Computed values

Compound  Space group  Case  Method  Result
ordered WTe1.75S0.25  Pm  +1.5% (001) biaxial strain  HSEsol  N(E) within ~0.4 eV of E_F 0.165 states/eV per atom
Al4HfIr5  P4/mmm  +2.25% uniaxial strain parallel to [001]  GGA-PBEsol  N(E) within ~0.2 eV of E_F 0.216 states/eV per atom; strain energy E_s 5.498 meV/atom; uniaxial stress σ (positive in tension) 5.648 GPa
Na2BePbP2  P3m1  -3% biaxial strain in the (0001) plane  GGA-PBEsol  atomic volume 20.6 Å3/atom
ReSSe5W2  Cm  -1.5% (001) biaxial strain  r2SCAN+D3(BJ)  atomic volume 19.6 Å3/atom
C4H20Cl6Ir2O6  P-1  +1.6% biaxial strain in the (001) plane, other dimensions held  r2SCAN+D3(BJ)  calculated lowest direct band-gap energy E_dir 2.502 eV
CdInPS  R3m  -  r²SCAN  elastic constant C33 113.7 GPa; elastic constant C44 21.95 GPa; Voigt-Reuss-Hill Poisson ratio ν_VRH 0.324; v_L (polycrystal) 4.597 km s⁻¹; S-wave velocity of the polycrystalline material 2.349 km s⁻¹; Θ_D (elastic) 265.7 K
CFSr  C2/m  -  GGA-PBEsol  Θ_D (elastic) 261.8 K
Na2SrSiSe4  I-42m  -  MVS  directional harmonic mean hole mass ⟨1/m_h*⟩⁻¹ 1.073 m_0